Computed values

[WC] Fe₃As(111) surface (Pm3̄m, cubic), 8.3 Å thin film (remark: doubtful: it includes the strain energy of another functional's geometry): surface formation energy = 1.37 J/m^2
[HSE06] Pt3Ag5 (P4/mmm), (110) surface, 4.0 Å film (remark: doubtful: it includes the strain energy of another functional's geometry): surface formation energy = 1.30 J/m^2
[SevenNet-l3i5 (machine-learned potential)] LaRhPF(100) surface (P4/nmm, tetragonal), 5.8 Å thin film: surface formation energy = 0.56 J/m^2
[HISS] HfCoSi(100) surface (P4/nmm, tetragonal), 9.2 Å thin film (remark: doubtful: it includes the strain energy of another functional's geometry): surface formation energy = 2.83 J/m^2
[GAM] KZnSb(112̄0) surface (P6₃/mmc, hexagonal), 9.0 Å thin film (remark: doubtful: it includes the strain energy of another functional's geometry): surface formation energy = 0.31 J/m^2
[MACE-MPA-0 (machine-learned potential)] Sr₂RhGa(112̄0) surface (R3m, rhombohedral), 4.3 Å thin film: surface formation energy = 0.50 J/m^2
[PET-MAD-S 1.6 (machine-learned potential)] Th₂Al₂C₃(010) surface (Pnnm, orthorhombic), 17.3 Å thin film: surface formation energy = 2.18 J/m^2
[SevenNet-l3i5+D3(BJ) (machine-learned potential)] CdHg₂Se₃(010) surface (Cc, monoclinic), 13.0 Å thin film: surface formation energy = 0.37 J/m^2
[MACE-MPA-0 (machine-learned potential)] ZrCoGe (P4/nmm), (100) surface, 5.7 Å film: surface formation energy = 2.06 J/m^2
[LDA] VRh₃(111) surface (Pm3̄m, cubic), 4.3 Å thin film (remark: doubtful: it includes the strain energy of another functional's geometry): surface formation energy = 2.66 J/m^2
[r2SCAN] YNi₄GaAl₂(101̄0) surface (R3̄m, rhombohedral), 3.5 Å thin film: surface formation energy = 1.85 J/m^2
[SOGGA] NiBi₂O₆(001) surface (P4₂/mnm, tetragonal), 19.5 Å thin film (remark: doubtful: it includes the strain energy of another functional's geometry): surface formation energy = 1.10 J/m^2
[PET-MAD-S 1.6 (machine-learned potential)] Ba3Pd2Ga2 (Immm), (100) surface, 6.5 Å film: surface formation energy = 0.68 J/m^2
[PET-OMAD-S (machine-learned potential)] Ba₅RhAu₂(010) surface (Pbam, orthorhombic), 13.4 Å thin film (remark: doubtful: the cells may differ in a second way, such as a distortion that only some of them made, so their differences needn't come from the stated change): surface formation energy = 0.14 J/m^2
[r²SCAN+SOC] NbSi₂C₃(010) surface (Imm2, orthorhombic), 9.7 Å thin film: surface formation energy = 1.88 J/m^2
[r²SCAN+rVV10] PdNi₂P(001) surface (Cmcm, orthorhombic), 6.5 Å thin film: surface formation energy = 2.34 J/m^2
[MS-B86bl] NbV₂Mo(110) surface (P4/mmm, tetragonal), 8.7 Å thin film (remark: doubtful: it includes the strain energy of another functional's geometry): surface formation energy = 2.52 J/m^2
[r2SCAN] BeCN₂(110) surface (I4̄2d, tetragonal), 5.4 Å thin film: surface formation energy = 0.32 J/m^2
[HSE06] Mg₃SnSe₄(100) surface (I4̄2m, tetragonal), 15.4 Å thin film (remark: doubtful: it includes the strain energy of another functional's geometry): surface formation energy = 0.79 J/m^2
[r2SCAN] MgCuP(112̄0) surface (P6₃mc, hexagonal), 11.8 Å thin film (remark: doubtful: the cells may differ in a second way, such as a distortion that only some of them made, so their differences needn't come from the stated change): surface formation energy = 0.86 J/m^2
[SCAN+rVV10] CrAsTe (Pca21), (100) surface, 6.3 Å film (remark: doubtful: it includes the strain energy of another functional's geometry): surface formation energy = 0.80 J/m^2
[HSE06] Sc3BiS6 (P21/m), (010) surface, 3.8 Å film: surface formation energy = 0.34 J/m^2
[SevenNet-0 (machine-learned potential)] Fe₂B (diiron boride) (I4/mcm, tetragonal), (100) slab, 5.0 Å thin film: surface formation energy = 3.33 J/m^2
[PET-OMAD-S (machine-learned potential)] TiWB₂(010) surface (Pmc2₁, orthorhombic), 13.4 Å thin film: surface formation energy = 3.98 J/m^2
[HSE06] Y₃Al(111) surface (Pm3̄m, cubic), 8.2 Å thin film (remark: doubtful: it includes the strain energy of another functional's geometry): surface formation energy = 1.01 J/m^2
[optPBE-vdW] Sc₂PtSn(110) surface (P4/mmm, tetragonal), 6.9 Å thin film (remark: doubtful: it includes the strain energy of another functional's geometry): surface formation energy = 0.97 J/m^2
[MACE-MPA-0 (machine-learned potential)] FeCo₄Ni₂(112̄0) surface (R3m, rhombohedral), 3.7 Å thin film: surface formation energy = 2.44 J/m^2
[r2SCAN] Ru₂Ni₃Cu₂(112̄0) surface (R3̄m, rhombohedral), 3.9 Å thin film: surface formation energy = 2.32 J/m^2
[r2SCAN] BaCuSb (P63/mmc), (11-20) surface, 4.5 Å film: surface formation energy = 0.64 J/m^2
[LAK] cubic cesium potassium antimonide(110) surface, 6.0 Å thin film (remark: doubtful: it includes the strain energy of another functional's geometry): surface formation energy = 0.23 J/m^2
[vdW-DF3-opt2] MgCo4Ge6 (I-42m), (001) surface, 12.9 Å film (remark: doubtful: it includes the strain energy of another functional's geometry): surface formation energy = 1.56 J/m^2
[r2SCAN] LaPt(100) surface (Cmcm, orthorhombic), 5.9 Å thin film: surface formation energy = 1.20 J/m^2